First-principles data

Ru2Al3 [I4/mmm], B trapped at a vacancy of Al, the lowest of the inequivalent Al sites; PBEsol on rescaled r2SCAN geometries (remark: not checked against measurements); log10 of the vacancies per host atom needed to trap half of the B (100 °C): -40.4; log10 of the vacancies per host atom needed to trap half of the B (400 °C): -22.7; log10 of the vacancies per host atom needed to trap half of the B (800 °C): -14.5
nickel [Fm-3m], B at a vacancy trap site, ferromagnetic phase; RPBE (remark: not checked against measurements); log10 of the vacancies per host atom needed to trap half of the B (100 °C): -11.9; log10 of the vacancies per host atom needed to trap half of the B (400 °C): -7.4; log10 of the vacancies per host atom needed to trap half of the B (800 °C): -5.4
tantalum disilicide [P6_222], one B atom captured by the Ta monovacancy; RPBE on rescaled r2SCAN geometries (remark: not checked against measurements); log10 of the vacancies per host atom needed to trap half of the B (100 °C): -9.1; log10 of the vacancies per host atom needed to trap half of the B (400 °C): -5.5; log10 of the vacancies per host atom needed to trap half of the B (800 °C): -3.8